DD-PBE0 on HSE06 geometries predicts that C on O's site in alpha-Al2O3 in R-3c (charge +1, spin 1/2, about C1 symmetry, nucleus: Al with 5 O at 1.81 to 2.06 Å, 2.41 Å from the atom with the most spin) (remark: this charge is never the stable one) has a ²⁷Al quadrupolar coupling constant of 5.95 MHz and a Voronoi spin population of the atom of 0.040 electrons.